{"formula": "CuGaMoO5", "sg": "No. 12", "xc": "r2SCAN", "computed band gap Eg [eV]": 0.99}
{"formula": "GeMoO4", "sg": "No. 109", "xc": "r²SCAN+U", "computed band gap Eg [eV]": 0.42}
{"formula": "TeO2", "sg": "Pbcn", "xc": "HSE06", "computed band gap Eg [eV]": 4.20, "expt.": "TeO2 (P41212): optical gap = 3.5 eV"}
{"formula": "FeCo2Ga4", "sg": "No. 123", "xc": "r2SCAN", "computed band gap Eg [eV]": 0.00}
{"formula": "PbIn2S4", "sg": "No. 62", "xc": "r2SCAN", "computed band gap Eg [eV]": 1.73}
{"formula": "In2IrO5", "sg": "No. 12", "xc": "r2SCAN", "computed band gap Eg [eV]": 0.00}
{"formula": "BaNi2HfO6", "sg": "No. 1", "xc": "r²SCAN+U", "computed band gap Eg [eV]": 0.09}
{"formula": "Sr2Mo2O5", "sg": "Pbam", "xc": "r2SCAN", "computed band gap Eg [eV]": 0.00}
{"formula": "YZnON", "sg": "No. 156", "xc": "HSE06", "computed band gap Eg [eV]": 3.44}
{"formula": "MgAl2Se4", "sg": "No. 6", "xc": "HSE06", "computed band gap Eg [eV]": 2.13}
{"formula": "Sm2O3", "sg": "R-3c", "xc": "r²SCANh", "remark": "4f levels left out", "computed band gap Eg [eV]": 5.26, "expt.": "Sm2O3 (phase not stated): band gap = 5.0 eV"}
{"formula": "SrLaCrRuO6", "sg": "No. 3", "xc": "HSE06", "computed band gap Eg [eV]": 1.66}
{"formula": "Ba2CrRuO6", "sg": "No. 225", "xc": "r2SCAN", "computed band gap Eg [eV]": 0.88}
{"formula": "Y3ScO6", "sg": "Ia-3", "xc": "HSE06", "computed band gap Eg [eV]": 5.37}
{"formula": "HfO2", "sg": "No. 11", "xc": "r2SCAN", "computed band gap Eg [eV]": 5.46, "expt.": "HfO2 (monoclinic, P21/c): band gap = 5.8 eV"}
{"formula": "NbPO5", "sg": "C2/c", "xc": "DD-RSH-CAM with spin-orbit coupling", "computed band gap Eg [eV]": 5.45}
{"formula": "bixbyite Ga2O3", "xc": "r²SCAN+U", "computed band gap Eg [eV]": 3.25, "expt.": "Ga2O3 (β, monoclinic): band gap = 4.8 eV (approximate)"}
{"formula": "ZnTe", "sg": "No. 148", "xc": "HSE06", "computed band gap Eg [eV]": 2.59, "expt.": "ZnTe (cubic, F-43m): band gap = 2.28 eV (300 K, direct)"}
{"formula": "NiPd2", "sg": "Pnma", "xc": "r2SCAN", "computed band gap Eg [eV]": 0.00}
{"formula": "SiP2N4S", "sg": "P21", "xc": "r²SCAN+rVV10", "computed band gap Eg [eV]": 2.80}
{"formula": "TiMn8Ir5", "sg": "Cmmm", "xc": "r2SCAN", "computed band gap Eg [eV]": 0.00}
{"formula": "Cs5Li3Al6TiF30", "sg": "No. 8", "xc": "HSE06", "computed band gap Eg [eV]": 7.01}
{"formula": "rhombohedral Y2Fe17N3", "sg": "R-3m", "xc": "r2SCAN", "computed band gap Eg [eV]": 0.00}
{"formula": "MnFeSc2O6", "sg": "No. 157", "xc": "r2SCAN", "computed band gap Eg [eV]": 0.62}